1. NaCl-type LiBr: PET-OMAD-S (machine-learned potential) energy relative to wurtzite -16.04 meV per atom
2. cubic cadmium oxide CdO in Fm3̄m: TPSS (remark: doubtful: it includes the strain energy of another functional's geometry) energy relative to wurtzite -66.02 meV per atom
3. zinc-blende ZnS in F-43m: Stillinger-Weber (force field) energy relative to wurtzite 0.000 meV per atom